Calculated properties

At the PBEsol + Boltzmann transport with a constant mean free path level, hexagonal BaPd5 (space group P6/mmm, no. 191) (relaxed using the r2SCAN functional) (remark: the same calculation in r2SCAN missed its lab check; a component's sign depends on the scattering that is assumed) shows a weak-field ordinary Hall coefficient at 295 K with the magnetic field along the a axis of 0.511 ×10⁻¹⁰ m³/C, an ordinary Hall coefficient R_0 in the low-field limit (T = 295 K, H ∥ c, negative for electrons) of 3.48 ×10⁻¹⁰ m³/C and a low-field ordinary Hall constant at 295 K, averaged over field directions (positive if hole-like) of 1.50 ×10⁻¹⁰ m³/C.

According to HSE06 + Boltzmann transport with a constant mean free path, orthorhombic Sc3Cu4Ge4 (space group Immm, no. 71) (r2SCAN-optimized geometry with lattice parameters a < b < c) (remark: the same calculation in r2SCAN missed its lab check; a component's sign depends on the scattering that is assumed; so anisotropic that a polycrystal's value can lie far from the mean) has a weak-field ordinary Hall coefficient at 295 K with the magnetic field along the a axis of 5.84 ×10⁻¹⁰ m³/C, an ordinary low-field Hall coefficient R_H for B ∥ b at 295 K (negative for electrons) of 6.21 ×10⁻¹⁰ m³/C, an ordinary Hall coefficient R_0 in the low-field limit (T = 295 K, H ∥ c, negative for electrons) of 10.9 ×10⁻¹⁰ m³/C and a low-field ordinary Hall constant at 295 K, averaged over field directions (positive if hole-like) of 7.64 ×10⁻¹⁰ m³/C.

According to r²SCAN + Boltzmann transport with a constant mean free path, AlB2-type TaB2 (space group P6/mmm, no. 191) (relaxed using the r2SCAN functional) (remark: this method missed its lab check) has a weak-field ordinary Hall coefficient at 295 K with the magnetic field along the a axis of -1.28 ×10⁻¹⁰ m³/C, an ordinary Hall coefficient R_0 in the low-field limit (T = 295 K, H ∥ c, negative for electrons) of -0.828 ×10⁻¹⁰ m³/C and a low-field ordinary Hall constant at 295 K, averaged over field directions (positive if hole-like) of -1.13 ×10⁻¹⁰ m³/C.

According to HSE06 + Boltzmann transport with a constant relaxation time, cubic ZrNi2 (space group Fd-3m, no. 227) (relaxed using the r2SCAN functional) (remark: the same calculation in r2SCAN missed its lab check on Hall coefficients for a constant mean free path; the lattice has imaginary phonons at 295 K in one or more functionals; the mean Hall coefficient's sign depends on the scattering that is assumed) has an ordinary R_H at 295 K (low-field limit, negative if electron-like) of 3.00 ×10⁻¹⁰ m³/C.

At the PBEsol + Boltzmann transport with electron-phonon scattering level, Ba (space group Im-3m) (remark: the same calculation in r2SCAN missed its lab check on Hall coefficients for a constant mean free path; the structure isn't fully relaxed) shows an ordinary R_H at 295 K (low-field limit, negative if electron-like) of 10.9 ×10⁻¹⁰ m³/C and a 295 K carrier Hall mobility (phonon scattering only) of 36 cm2/V·s.

At the HSE06 + Boltzmann transport with a constant mean free path level, Mo2RuB2 (space group Pnnm) (r2SCAN structure, axes c < a < b) (remark: the same calculation in r2SCAN missed its lab check; the mean Hall coefficient's sign depends on the scattering that is assumed; so anisotropic that a polycrystal's value can lie far from the mean) shows a weak-field ordinary Hall coefficient at 295 K with the magnetic field along the a axis of -2.08 ×10⁻¹⁰ m³/C, an ordinary low-field Hall coefficient R_H for B ∥ b at 295 K (negative for electrons) of -0.217 ×10⁻¹⁰ m³/C, an ordinary Hall coefficient R_0 in the low-field limit (T = 295 K, H ∥ c, negative for electrons) of 0.304 ×10⁻¹⁰ m³/C and a low-field ordinary Hall constant at 295 K, averaged over field directions (positive if hole-like) of -0.665 ×10⁻¹⁰ m³/C.

According to HSE06 + Boltzmann transport with a constant mean free path, C36 TiCr2 (space group P6_3/mmc, no. 194) (relaxed using the r2SCAN functional) (remark: the same calculation in r2SCAN missed its lab check; the mean Hall coefficient's sign depends on the scattering that is assumed) has a weak-field ordinary Hall coefficient at 295 K with the magnetic field along the a axis of -2.23 ×10⁻¹⁰ m³/C, an ordinary Hall coefficient R_0 in the low-field limit (T = 295 K, H ∥ c, negative for electrons) of 3.61 ×10⁻¹⁰ m³/C and a low-field ordinary Hall constant at 295 K, averaged over field directions (positive if hole-like) of -0.279 ×10⁻¹⁰ m³/C.

At the r²SCAN + Boltzmann transport with a constant relaxation time level, hexagonal Mg3Au (space group P6_3cm, no. 185) (relaxed using the r2SCAN functional) (remark: this method missed its lab check on Hall coefficients for a constant mean free path; a component's sign depends on the scattering that is assumed; may not be converged) shows a weak-field ordinary Hall coefficient at 295 K with the magnetic field along the a axis of 1.96 ×10⁻¹⁰ m³/C, an ordinary Hall coefficient R_0 in the low-field limit (T = 295 K, H ∥ c, negative for electrons) of 0.413 ×10⁻¹⁰ m³/C and a low-field ordinary Hall constant at 295 K, averaged over field directions (positive if hole-like) of 1.45 ×10⁻¹⁰ m³/C.